Computed values

Task: estimate the r²SCAN molecular dynamics result for the recoil ejection of SiF from the surface of initially bare Si(100), with buckled dimers (p(2×2)), then modified (added F: 6.8 per nm²) (kick along the outward normal to the group SiF as a whole, which has 3 Si-Si bonds to the surface and whose Si lies 1.51 Å below the highest atom, 1.18 nm² cell at 0 K) (remark: not checked against measurements).
Answer: residual outward E_trans of escaped SiF (est., E_recoil = 8.498 eV) 0.34 eV and residual outward E_trans of escaped SiF (est., E_recoil = 9.091 eV) 1.08 eV